DFT results

According to DFT-PBEsol, the band of the rock of CH3 bonded to Si (mixed with the antisymmetric Si-C stretch of CH3 bonded to Si; the 3rd highest in wavenumber of 3 such; 2 modes per cell) at the reacting site before the step O-SiMe3* + Sn(NMe2)4 → O-Sn(NMe2)3* + SiMe3(NMe2) (earlier: SiMe3(NMe2) binds at O-H and loses NMe2 as HNMe2) on α-cristobalite SiO2(101) surface with 4.9 single silanol groups per nm² (simulation cell of 1.6 nm²) (remark: not checked against measurements; rough, from few k-points) has an infrared intensity (per cell, summed over both in-plane directions) of 60 km/mol.